DFT results

[r2SCAN] P diffusion along the coincidence-site-lattice interface between Rh(111) and β-Si3N4(0001), matched at 25:3 surface cells, rotated by 30°, Si3N4 strained by 2% and 2% (remark: this method missed its lab check; an idealized interface): migration energy of the P–vacancy pair on Rh sites along [-101] = 1.74 eV, migration energy of the P–vacancy pair on Rh sites along [1-21] = 1.74 eV, P interstitial/interstitialcy migration energy, [-101] direction = 1.04 eV, P interstitial/interstitialcy migration energy, [1-21] direction = 1.04 eV